Simulation summary

r2SCAN+rVV10 predicts that Ba2S3 (I4_1md) has a magnetic moment per atom of 0.00 μB per atom. DFT (PBE) predicts that TaVOs4Ga2 (P4/mmm) has a magnetic moment per atom of 0.00 μB per atom. DFT (r2SCAN) gives ThTi2N4 (Pmmn) a magnetic moment per atom of 0.00 μB per atom. r2SCAN+U gives Ba8Co6Nb2O23 (P1) a magnetic moment per atom of 0.26 μB per atom.